Computed values

formula & space group & functional & E$_f$ [eV/atom] \\
\hline
manganese iron oxide MnFeO$_3$ & Cc & r2SCAN+U & -1.83 \\
Hg3Ge4 & P-3m1 & r2SCAN+rVV10 & 0.06 \\
PdZrF8 & Cm & r2SCAN+rVV10 & -2.70 \\
As$_6$Ge$_2$NbTa & R$\bar{3}$m & r2SCAN+rVV10 & -0.10 \\
Nd$_2$O$_{10}$Tb$_4$ & C2/m & r2SCAN meta-GGA & -3.53 \\
manganese iron boride MnFe$_5$B$_3$ & C222 & r2SCAN meta-GGA & -0.23 \\
neptunium nitride NpN$_2$ & Fm$\bar{3}$m & r2SCAN meta-GGA & -1.14 \\
iron aluminum germanide Fe$_2$Al$_5$Ge$_3$ & R$\bar{3}$m & r2SCAN meta-GGA & -0.02 \\